PBEsol (partly with r²SCAN force constants) + T-matrix and Boltzmann transport gives Er on the C site in 4H-silicon carbide (P6_3mc, hexagonal) (4H, C(k) site, q = +3, off-center Er (vacancy-interstitial-like), no phonon-carrier scattering, n_def = 1×10²⁰ cm⁻³, orientational average) (remark: the same calculation in r2SCAN missed its lab check on dopants that give free carriers; the defect's scattering is probably a little low; from a small supercell, whose images affect the defect strongly; sensitive to a small gap between the defect's levels) a lattice thermal conductivity at 300 K (free paths limited by boundaries to 20 nm) of 19.2 W/(m K), a lattice thermal conductivity at 300 K (free paths limited by boundaries to 100 nm) of 32.9 W/(m K) and a lattice thermal conductivity at 300 K (free paths limited by boundaries to 1000 nm) of 44.9 W/(m K).